- argutite (GeO2), -2% biaxial strain in the (001) plane: LAK electron effective mass m* 0.26 m0
- ScInO3 (R3c): revTPSS electron effective mass m* 0.37 m0
- MgCd2ZnS4 (P3m1), +2% uniaxial strain along [1-100], other dimensions held: GGA-PBEsol electron effective mass m* 0.16 m0
- 14H-SiC (P3m1), +1.5% biaxial strain in the (10-10) plane, other dimensions held: GGA-PBE electron effective mass m* 0.47 m0 [measured: unstrained SiC (phase not stated): electron mass 0.6 m_e]
- GeSi3O8 (C2/m), +3% biaxial strain in the (100) plane: r2SCAN+D3(BJ) electron effective mass m* 0.39 m0
- lithium lead oxide (Li8PbO6) (R-3), -0.8% uniaxial strain along [0001]: WC electron effective mass m* 0.65 m0
- anti-K2NiF4-type Ba4As2O: PBEsol+D3 electron effective mass m* 0.20 m0
- ZrSiO4 (P-6m2): r²SCAN electron effective mass m* 0.67 m0
- CsCrS2 (R-3m): GGA-PBEsol electron effective mass m* 0.49 m0
- GeSi2O6 (C222), +1.5% uniaxial strain along [010]: GGA-PBE electron effective mass m* 0.54 m0
- indium aluminum nitride (InAl3N4) (P3m1), at 6 GPa: GGA-PBEsol electron effective mass m* 0.28 m0
- strontium lead zirconium oxide (SrPbZr2O6) (Pmm2), -0.8% biaxial strain in the (010) plane: DFT-LDA (remark: doubtful) electron effective mass m* 1.28 m0
- Al4AsSb3 (Amm2): GGA-PBE electron effective mass m* 0.11 m0
- Ti2SnO6 (C222): GGA-PBE (remark: doubtful) electron effective mass m* 1.68 m0
- wurtzite CdS: mBJ electron effective mass m* 0.25 m0 [measured: electron mass 0.2 m_e (at Γ)]
- barium strontium titanium oxide (BaSrTi2O6) (P4/mmm), +2.4% uniaxial strain along [100], other dimensions held: GGA-PBEsol electron effective mass m* 0.56 m0
- γ-GaSe, -2% biaxial strain in the (0001) plane: PBE+D3(BJ) electron effective mass m* 0.30 m0 [measured: unstrained GaSe (phase not stated): electron mass 0.5 m_e (in the basal plane)]
- monoclinic NaOH (P21/m): GGA-PBE electron effective mass m* 0.47 m0
- indium scandium nitride (InScN2) (P3m1): GGA-PBE electron effective mass m* 0.21 m0
- barium zirconium titanium oxide (Ba2ZrTiO6) (Pmm2), +1.5% uniaxial strain along [001], other dimensions held: WC electron effective mass m* 0.68 m0
- Ge4SSe2Te (Pm), +1% biaxial strain in the (001) plane: r²SCAN electron effective mass m* 0.24 m0
- Li4PCl (R-3m): GGA-PBEsol electron effective mass m* 0.32 m0
- indium yttrium aluminum nitride (InY2AlN4) (P3m1), +0.5% biaxial strain in the (0001) plane: DFT-LDA electron effective mass m* 0.17 m0
- gallium aluminum nitride (Ga2AlN3) (Cm): GGA-PBE electron effective mass m* 0.20 m0